Calculated properties

| Crystal | Symmetry | Method | Result |
|---|---|---|---|
| orthorhombic LaCuZn2Al | Imm2, No. 44 | DFT (r2SCAN) | colour CIELAB (L*) 79; colour CIELAB (a*) -2; colour CIELAB (b*) -3; colour CIELAB (C*) 3 |
| AmHf(BO3)2 | R-3c | DFT (r2SCAN) | site moments (Am) 6.34 μB |